{"compound": "Ir (fcc) sigma-3 (111)[1-10] symmetric tilt grain boundary containing Cl", "system": "solute concentration at the boundary of 1 atom/0.77 nm²", "method": "PBEsol", "remark": "the same calculation in r2SCAN missed its lab check", "minimum segregation energy over all sites, relative to a substitutional site in bulk Ir (negative if bound) [eV]": -0.17}
{"compound": "Ti at the Ir(111)/Ti-terminated TiN(111) coincidence interface", "system": "solute occupying the most compressed Ir site, one per 1.02 nm², surface cells matched 16:13, rotated by 13.9°, TiN strained 0.8% and 0.8%", "method": "r2SCAN", "remark": "not checked against measurements; an idealized interface, with no sites tried inside the TiN", "energy change on moving the solute from a substitutional site in bulk Ir to the segregation site [eV]": 0.30}
{"compound": "silicon at the coincidence-lattice interface of iridium (111) with the (0001) face of β-phase Si3N4", "system": "one impurity atom per 1.60 nm², near-coincidence match of 25:3 surface cells, in-plane rotation 30°, misfit accommodated by straining Si3N4 3.2% and 3.2%", "method": "PBEsol", "remark": "not checked against measurements; an idealized interface, with no sites tried inside the Si3N4", "minimum segregation energy over all sites, relative to a substitutional site in bulk Ir (negative if bound) [eV]": -0.96}